[r²SCAN+rVV10, from the optical spectrum] LaNbGe3 (space group P63/mmc): free-carrier plasma frequency ωp = 3.19 eV
[r²SCAN+rVV10, from the optical spectrum] AlHf4Si (space group #97): free-carrier plasma frequency ωp = 3.29 eV